DFT results

tetragonal calcium platinum copper silicide (Ca₂Pt₄CuSi₃) (No. 115), neutral calcium antisite on the silicon site (4-fold site), pure-element reservoirs, 30-atom supercell by r2SCAN+SOC (remark: doubtful: it includes the strain energy of another functional's geometry) → E_f 0.89 eV
monoclinic ordered Sn₀.₅Ge₀.₅Se₀.₂₅S₀.₂₅Te₀.₅ (No. 6) by r2SCAN+rVV10 → hole effective mass m_h* harmonically averaged over directions 0.261 m_0, mixing enthalpy with respect to Pm SnGeSTe and Pm SnGeSeTe 5.581 meV/atom
tetragonal AuAgNi₈La₄Sb₆ (No. 121) by PBEsol → calculated bandgap 0.00 eV
monoclinic scandium tantalum niobium carbide (Sc₃Ta₂NbC₆) (No. 12), (010) surface, 14.3 Å thin film by r2SCAN → electronic DOS in a window of about ±0.2 eV centered on the Fermi energy 0.219 states/eV per atom
triclinic Ag₃Br₂Cl₂ (No. 2) by PBEsol (remark: without LO-TO splitting) → highest-frequency Γ mode without LO–TO splitting 224 cm-1
TiCo2Al2 (R3m), (11-20) surface, 4.1 Å film by PBEsol (remark: doubtful: the cells may differ in a second way, such as a distortion that only some of them made, so their differences needn't come from the stated change) → electronic DOS in a window of about ±0.2 eV centered on the Fermi energy 1.113 states/eV per atom, spin polarization ratio near the Fermi energy -17.50 %, highest spin moment of any atom 1.403 μB
cubic lead niobium oxide (PbNbO₃) (No. 221), neutral lead-site vacancy, pure-element reservoirs, 40-atom supercell by TPSS (remark: doubtful: it includes the strain energy of another functional's geometry) → E_f -1.73 eV
V6Mo (C2/m) by PET-MAD-S 1.6 (machine-learned potential) → V/N 13.8 Å3/atom
tetragonal intermetallic Zr₅Al₃ (No. 140) by r2SCAN+SOC → electronic DOS in a window of about ±0.4 eV centered on the Fermi energy 1.027 states/eV per atom
RaB2PbO6 (R-3), Zn substituting for B, 1 in 8 by PBEsol → calculated maximum bandgap in the neighbourhood of the Fermi energy 1.407 eV, calculated E_LUMO − E_HOMO 0.000 eV
rhombohedral InGaZnO₄ (IGZO) (No. 160), niobium substitutional on indium, site fraction 1/4 by HSE06 (remark: doubtful: the moment doesn't fit the electron count, so bands are partly filled on this k-mesh) → calculated maximum bandgap in the neighbourhood of the Fermi energy 3.128 eV, calculated E_LUMO − E_HOMO 0.000 eV, total magnetization of the cell 1.75 μB, highest spin moment of any atom 1.311 μB; vs expt.: undoped InGaZnO4 (R-3m): band gap = 3.5 eV (single crystal)
triclinic ordered W₀.₅Mo₀.₅S₀.₂₅Te₁.₇₅ (No. 1), neutral native molybdenum interstitial, 24-atom supercell by r2SCAN+rVV10 (remark: doubtful: the moment doesn't fit the electron count, so bands are partly filled on this k-mesh) → calculated E_LUMO − E_HOMO 0.000 eV
hexagonal Ni₃GeSi (No. 187) by PBEsol → electronic DOS in a window of about ±0.2 eV centered on the Fermi energy 0.442 states/eV per atom, shear modulus (VRH average) 71.62 GPa, isotropic Young's modulus in the Voigt–Reuss–Hill (VRH) scheme 190.9 GPa, C11 296.8 GPa, C12 182.5 GPa, C13 102.2 GPa
monoclinic Ca₆Ge₂O (No. 14), sulfur substitutional on oxygen, site fraction 1/4 by PBEsol → substitutional energy 2.44 eV
rocksalt lead telluride (110) (No. 225), 9.1 Å thin film by PBEsol → ionization energy 4.75 eV; vs expt.: PbTe (Fm-3m): ionisation energy = 5 eV (sum of gap and electron affinity)
tetragonal rubidium magnesium bismuth arsenide (Rb₄Mg₄BiAs₃) (No. 107) by PBEsol → E_form -0.61 eV atom⁻¹